YSc4InN6 (space group P3m1) by r2SCAN meta-GGA → formation energy -1.74 eV per atom